PBEsol on r²SCAN geometries run on added Co atom in a-La2O3, +3 charge state, Fermi level at the middle of the gap, averaged over supercells using the most stable site in each (remark: not checked against measurements; a learned potential made the glass; charge or spin leaves the guest in some cells; the glass settled further in some cells; this method may prefer other sites) finished: heat of solution relative to bulk Co = 2.30 eV, solution energy referenced to the isolated Co atom = -3.52 eV
DFT-r2SCAN run on NbB2 (space group P6/mmm), F bound to the B vacancy, F coordinated by 1 B, vacancy formation energy included, F referenced to gas-phase F2 and removed B to elemental B (remark: not checked against measurements; the real crystal is probably full of vacancies, unlike this ideal one) finished: energy of solution ΔE_sol (ZPE not included) = 1.24 eV, E_sol (with ZPE) = 1.28 eV
r²SCAN on r²SCAN+rVV10 geometries run on amorphous-phase TiSi2O6, one triplet O2 molecule, at the minimum-energy site of one simulation cell, centre 2.61 Å from the closest atom of the guest-free glass, closest contact O···Ti = 2.57 Å (remark: not checked against measurements; a learned potential made the glass; the search can miss sites where the gas takes an electron or reacts) finished: binding energy of the dissolved species in the host (free gas as zero, negative if bound) = 0.01 eV
HSE06 on r²SCAN geometries run on added Sr atom in a-La2O3, +2 charge state, Fermi level at the middle of the gap, averaged over supercells using the most stable site in each (remark: not checked against measurements; a learned potential made the glass; the glass settled further in some cells; this method may prefer other sites) finished: solution energy referenced to the isolated Sr atom = -6.51 eV